1. monoclinic Ca3O6Te [P21/c, no. 14]: DFT (r2SCAN) incompressibility 126 GPa